DFT results

PBEsol + transition-state theory with r2SCAN vibrations predicts that hafnium monosilicide (HfSi) (Pnma, #62) (no deviation from stoichiometry) (remark: the same calculation in r2SCAN missed its lab check on diffusion in compounds; a lower path may exist) has a Arrhenius activation energy at 300 °C of the net-transport (not tracer) diffusivity of Si (along a) of 5.62 eV, a log10 of the net-transport (not tracer) diffusivity of Si in cm²/s at 100 °C (along a) of -75.0, a log10 of the net-transport (not tracer) diffusivity of Si in cm²/s at 300 °C (along a) of -48.5 and a log10 of the net-transport (not tracer) diffusivity of Si in cm²/s at 400 °C (along a) of -41.2.
RPBE + transition-state theory with r2SCAN vibrations predicts that titanium disilicide (TiSi2) (Fddd, #70) (Ti-rich by 0.2 at.%, a < b < c) (remark: the same calculation in r2SCAN missed its lab check on diffusion in compounds; leaves out a mechanism that could be faster; a lower path may exist) has a Arrhenius activation energy at 300 °C of the net-transport (not tracer) diffusivity of Si (along a) of 1.99 eV, a log10 of the net-transport (not tracer) diffusivity of Si in cm²/s at 100 °C (along a) of -28.7, a log10 of the net-transport (not tracer) diffusivity of Si in cm²/s at 300 °C (along a) of -19.3 and a log10 of the net-transport (not tracer) diffusivity of Si in cm²/s at 400 °C (along a) of -16.7.